Computed values

1. Ge3Bi2Se3Te3 (#12): SevenNet-0 (machine-learned potential) formation energy -0.2 eV per atom
2. TaNb2P3 (#8): DFT (PBE) formation energy -1.0 eV per atom
3. In3Ga3AlSb7 (#160): DFT (PBE) formation energy -0.1 eV per atom
4. MgHg2SeTe2 (#156): DFT (PBE) formation energy -0.4 eV per atom
5. ordered Mg0.6Zn0.4S0.6Se0.4 (#8): DFT (PBEsol) formation energy -1.1 eV per atom
6. ScNbPSe2 (#160): PBE+D3(BJ) formation energy -1.1 eV per atom
7. anti-Ruddlesden-Popper Sr4Sb2O: SevenNet-l3i5+D3(BJ) (machine-learned potential) formation energy -1.6 eV per atom
8. Sn2SSe (R-3m): optB88-vdW formation energy -0.6 eV per atom
9. MgNd10FeSb4 (#97): DFT (PBE) formation energy -0.5 eV per atom
10. Cu2AlN2I (#119): DFT (PBEsol) formation energy -0.1 eV per atom
11. GaAlNSb (#26): PET-OMat-S (machine-learned potential) formation energy -0.2 eV per atom
12. GeSn2N4 (#11): DFT (PBE) formation energy 0.3 eV per atom